Calculated properties

At the r²SCAN with a full core hole level, an O atom (neighbours Zn at 1.95 Å (which has 4 O), Zn at 1.98 Å (4 O), In at 2.09 Å (5 O), In at 2.24 Å (6 O)) in low-density non-crystalline InGaZnO₄ (mass density 5.24 g/cm³) (defect-free, quenched sample 6, 1 eV broadening, energy scale calibrated to ZnO's measured peak) (remark: not checked against measurements; a learned potential made the glass) shows a peak cross-section of the O K-edge absorption (1st of 2 peaks) of 1.07 Mb and a peak cross-section of the O K-edge absorption (2nd of 2 peaks) of 0.85 Mb.